Calculated properties

| compound | symmetry | system | method | remark | density of states within about 0.2 eV of the Fermi energy [states/eV per atom] |
|---|---|---|---|---|---|
| tetragonal gallium antimonide | P4/mmm | (1 1 0) facet, 5.8 Å thick layer | PBEsol+D3(BJ) | doubtful | 0.352 |